formula, system, method, remark, result
bare W(110), "ordered monolayer of the phosphonic acid C6H7O3P (R-PO(OH)2 → RPO3H* + ½ H2, R = phenyl), 3.54 molecules per nm², 1 per cell", rev-vdW-DF2, -, mean molecule–substrate bond count 2 per molecule; average length of the bonds between the molecule's oxygen and surface tungsten 2.13 Å
adsorbate-free Cu(111) surface, "ordered monolayer of the carboxylic acid C7H6O2 (R-COOH → RCOO* + ½ H2, R = phenyl), 5.21 × 10¹⁴ molecules/cm², 2 per cell", rev-vdW-DF2, -, mean molecule–substrate bond count 2.5 per molecule; average length of the bonds between the molecule's oxygen and surface copper 2.07 Å
adsorbate-free Ru(0001) surface, "ordered monolayer of the phosphonic acid C6H7O3P (R-PO(OH)2 → RPO3* + H2, R = phenyl), 3.97 × 10¹⁴ molecules/cm², 2 per cell", rev-vdW-DF2, -, mean molecule–substrate bond count 3 per molecule; average length of the bonds between the molecule's oxygen and surface ruthenium 2.04 Å
bare α-Al2O3(0001), "ordered monolayer of the phosphonic acid C2H7O3P (R-PO(OH)2 → RPO3H* + H*, R = ethyl, H* on a surface anion), 5.11 molecules per nm², 1 per cell", rev-vdW-DF2, "protons moved, so the layer isn't quite the equation's product; includes a rearrangement of the surface", mean molecule–substrate bond count 3 per molecule; average length of the bonds between the molecule's oxygen and surface aluminum 1.84 Å